Simulation summary

Calculations on Mg2Al (Pnma) with DFT (r2SCAN) yield a bulk elastic modulus of 50 GPa.
Calculations on scandium iron cobalt carbide (ScFe$_2$CoC) (P4/mmm) with SevenNet-l3i5 (machine-learned potential) (remark: doubtful: the cell is unstable against strain in DFT) yield a bulk elastic modulus of 223 GPa.
Calculations on ordered In$_{0.25}$Sc$_{0.75}$N (Imm2) with DFT (PBEsol) yield a bulk elastic modulus of 164 GPa.
With N12, we obtain for strontium calcium magnesium hydride (SrCaMgH$_6$) (P3m1) a bulk elastic modulus of 50 GPa.
With DFT (PBEsol), we obtain for intermetallic IrCo$_4$Ni$_3$ (P3m1) a bulk elastic modulus of 248 GPa.
Calculations on K2CdSnBr6 (R3) with DFT (r2SCAN) yield a bulk elastic modulus of 24 GPa.
With DFT (PBEsol), we obtain for intermetallic TaCu (P4/nmm) a bulk elastic modulus of 189 GPa.
Calculations on vanadium titanium arsenide (VTiAs$_2$) (Pmc2$_1$) with MACE-MPA-0 (machine-learned potential) yield a bulk elastic modulus of 76 GPa.
Calculations on silver boride (Ag$_2$B) (P6$_3$/mmc) with MACE-MPA-0 (machine-learned potential) yield a bulk elastic modulus of 74 GPa.
With DFT (r2SCAN), we obtain for intermetallic Co$_2$PtAl$_4$ (Imm2) a bulk elastic modulus of 158 GPa.
With DFT (PBEsol), we obtain for cesium lead chromium chloride (Cs$_2$PbCrCl$_6$) (Fm$\bar{3}$m) (FM ordering) a bulk elastic modulus of 32 GPa.
With DFT (r2SCAN), we obtain for aluminum gold phosphide (AlAu$_5$P) (P4/mmm) a bulk elastic modulus of 127 GPa.
With DFT (r2SCAN), we obtain for magnesium aluminum boride (MgAl$_2$B$_6$) (P6/mmm) a bulk elastic modulus of 189 GPa.
With DFT (r2SCAN), we obtain for intermetallic Ir$_2$In$_5$ (C2/c) a bulk elastic modulus of 104 GPa.
Calculations on lead mercury zinc selenide (PbHg$_2$ZnSe$_4$) (Pm) with SevenNet-l3i5 (machine-learned potential) yield a bulk elastic modulus of 38 GPa.
Calculations on Ti$_5$TeS$_3$ (Cm) with PET-MAD-S 1.6 (machine-learned potential) yield a bulk elastic modulus of 90 GPa.